Zr2Te5S [Pm]
functional: LAK
remark: doubtful: it includes the strain energy of another functional's geometry
ΔE_mix vs. P21/m ZrS₃ and P21/m ZrTe₃: 23.51 meV atom⁻¹